Simulation summary

| Crystal | Space group | Case | Method | Remark | ∫(ρ↑ − ρ↓) dV over the atom's Voronoi cell [electrons] |
|---|---|---|---|---|---|
| diamond-cubic Ge | Fd-3m | Co on Ge's site, at the measured lattice, charge -1, spin 1, about C3v symmetry, nucleus: Ge with 1 Co at 2.36 Å and 3 Ge at 2.43 to 2.47 Å, 2.36 Å from the atom with the most spin, mean of 3 alike | r2SCAN on HSE06 geometries | sensitive to the k-mesh | 0.024 |